DFT results

[DFT (r2SCAN)] fcc Cu: density = 9.25 g/cm³, energy above competing phases = -2 meV/atom, cohesive energy = 3.89 eV/atom, states at Fermi level = 0.28 per eV per atom [experiment: density 8.94 g/cm³ (ccp, 293 K), cohesive energy 339 kJ/mol (heat of atomization)]
[DFT (r2SCAN)] Y4In4O11 in P1: density = 6.42 g/cm³, energy above competing phases = 138 meV/atom, cohesive energy = 5.73 eV/atom
[r²SCAN+rVV10] Rb3YF6 in Fm-3m: density = 3.56 g/cm³, energy above competing phases = 84 meV/atom, cohesive energy = 4.75 eV/atom
[DFT (r2SCAN)] B2 FeCo: density = 8.36 g/cm³, energy above competing phases = -21 meV/atom, cohesive energy = 4.90 eV/atom, states at Fermi level = 0.32 per eV per atom [experiment: density 8.2 g/cm³ (wairauite)]
[r²SCAN+rVV10] Sc3Zn2Al in Cmmm: density = 4.36 g/cm³, energy above competing phases = 0 meV/atom, cohesive energy = 3.73 eV/atom, states at Fermi level = 0.79 per eV per atom
[r²SCAN+rVV10] Sc3SbTe2 in Immm: density = 5.62 g/cm³, energy above competing phases = 44 meV/atom, cohesive energy = 4.68 eV/atom, states at Fermi level = 0.62 per eV per atom
[r²SCAN+rVV10] ScZr3 in Pm-3m: density = 5.71 g/cm³, energy above competing phases = 81 meV/atom, cohesive energy = 5.47 eV/atom, states at Fermi level = 1.48 per eV per atom
[DFT (r2SCAN)] NbV2B6 in P6/mmm: density = 5.81 g/cm³, energy above competing phases = 12 meV/atom, cohesive energy = 6.64 eV/atom, states at Fermi level = 0.37 per eV per atom
[hybrid DFT (HSE06)] Mg2InN in Pmmn: density = 4.40 g/cm³, energy above competing phases = 59 meV/atom
[DFT (r2SCAN)] La2In3Sn3 in Pmmm: density = 7.42 g/cm³, energy above competing phases = 0 meV/atom, cohesive energy = 3.70 eV/atom, states at Fermi level = 0.49 per eV per atom
[DFT (r2SCAN)] IrCuAl2 in Fm-3m: density = 9.66 g/cm³, energy above competing phases = 85 meV/atom, cohesive energy = 5.19 eV/atom, states at Fermi level = 0.34 per eV per atom
[DFT (r2SCAN)] LiLa3Al2 in P-3m1: density = 4.69 g/cm³, energy above competing phases = 47 meV/atom, cohesive energy = 3.70 eV/atom, states at Fermi level = 0.90 per eV per atom
[r²SCAN+rVV10] Mg4ZnIn3 in P4/mmm: density = 4.98 g/cm³, energy above competing phases = 30 meV/atom, cohesive energy = 2.22 eV/atom, states at Fermi level = 0.34 per eV per atom
[DFT (r2SCAN)] austinite CaZn(AsO4)(OH): density = 4.33 g/cm³, energy above competing phases = -19 meV/atom, cohesive energy = 4.52 eV/atom [experiment: density 4.12 g/cm³ (austinite)]
[DFT (r2SCAN)] Bi3MgO7 in Pnma: density = 8.67 g/cm³, energy above competing phases = 138 meV/atom, cohesive energy = 3.89 eV/atom, states at Fermi level = 0.37 per eV per atom
[r²SCAN+U] SrTiV3O10 in P-1: density = 3.80 g/cm³, energy above competing phases = 27 meV/atom